Q: What does DD-PBE0 on HSE06 geometries give for Si on B's site next to a vacancy of N in h-BN (P63/mmc) (at the measured lattice, charge -1, spin 1/2, about C2 symmetry, nucleus: B with 3 N at 1.45 to 1.48 Å, 3.58 Å from the atom with the most spin)?
A: The isotropic ¹¹B hyperfine coupling constant is 0.99 MHz, the ¹¹B anisotropic hyperfine constant b (A∥ = a + 2b) is 1.15 MHz, the ¹¹B nuclear quadrupole coupling eQV_zz/h is 3.60 MHz and the spin density integrated over the atom's Voronoi cell is 0.017 electrons.